{"formula": "ordered Bi₂Te₁.₅Se₁.₅", "sg": "R3̄m", "xc": "LDA", "remark": "doubtful: the cell and its end members may not have kept one structure", "mixing energy relative to Bi₂Te₃ and Bi₂Se₃ in the R3̄m structure [meV atom⁻¹]": 8.311}